* trigonal RhSrNaF₆ (space group P312): r²SCAN atomic volume 15.1 Å3/atom
* hcp argon (space group P6₃/mmc): r²SCAN+D3(BJ) atomic volume 37.2 Å3/atom